{"formula": "Ga4V8BC3", "sg": "#160", "case": "-1.6% biaxial strain in the (0001) plane", "xc": "DFT (PBEsol)", "calculated VBM–CBM gap [eV]": 0.00}
{"formula": "Ga2Sc3Y3N8", "sg": "#160", "xc": "HISS+SOC", "calculated minimum direct energy gap [eV]": 2.493, "hole effective mass mh* harmonically averaged over directions [m0]": 0.585}
{"formula": "CuScCaS3", "sg": "#63", "xc": "BEEF-vdW", "mean atomic volume [Å^3/atom]": 19.4}
{"formula": "ordered Al0.25Ga0.75P0.5As0.5", "sg": "#160", "xc": "hybrid DFT (HSE06)", "calculated minimum direct energy gap [eV]": 1.983}
{"formula": "In2CuAuO2Se2", "sg": "#115", "xc": "DFT (PBEsol)", "enthalpy of formation [eV/atom]": -0.59}
{"formula": "LiAu2Gd", "sg": "#225", "xc": "DFT (PBEsol)", "enthalpy of formation [eV/atom]": -0.66}
{"formula": "ordered Cs0.25Rb0.75GdS2", "sg": "#166", "xc": "hybrid DFT (HSE06)", "elastic Debye temperature θD [K]": 258.1}
{"formula": "Cu2Ag7", "sg": "#139", "xc": "DFT (r2SCAN)", "unit-cell parameter a [Å]": 2.851, "lattice parameter c [Å]": 35.48, "mass density [g/cm³]": 10.16, "mean nearest-neighbour (NN) spacing [Å]": 2.747}
{"formula": "PtLuSi", "sg": "#109", "xc": "DFT (r2SCAN)", "density of states within about 0.2 eV of the Fermi energy [states/eV per atom]": 0.482}
{"formula": "Sc4TaTiCo6", "sg": "I4/mmm", "xc": "DFT (PBEsol)", "mean atomic volume [Å^3/atom]": 14.3}
{"formula": "C6H14AgN4O12", "sg": "#2", "case": "+1% biaxial strain in the (001) plane", "xc": "rVV10", "mean atomic volume [Å^3/atom]": 9.4}
{"formula": "YInN2", "sg": "C2/m", "xc": "SevenNet-l3i5+D3(BJ) (machine-learned potential)", "VRH shear modulus G [GPa]": 84.48, "Young's modulus E in the Hill approximation [GPa]": 215.5, "Poisson's ratio (Hill)": 0.276, "longitudinal acoustic velocity (polycrystalline average) [km s⁻¹]": 6.209, "shear sound speed (polycrystalline) [km s⁻¹]": 3.456, "elastic Debye temperature θD [K]": 480.0}
{"formula": "Al2Si2O7", "sg": "#227", "xc": "DFT (PBEsol)", "remark": "without LO-TO splitting", "highest phonon wavenumber at q = 0 (without LO–TO splitting) [cm^-1]": 967}
{"formula": "YbLa2O4I", "sg": "P4/mmm", "case": "+2% biaxial strain in the (001) plane", "xc": "hybrid DFT (HSE06)", "strain along the (001) plane normal [%]": -1.260}
{"formula": "CuPt3Ge6", "sg": "#166", "case": "+1% uniaxial strain along [0001]", "xc": "optB88-vdW", "density of states within about 0.2 eV of the Fermi energy [states/eV per atom]": 0.346}
{"formula": "CdSiSbAs", "sg": "#24", "xc": "DFT (PBEsol)", "enthalpy of formation [eV/atom]": 0.02}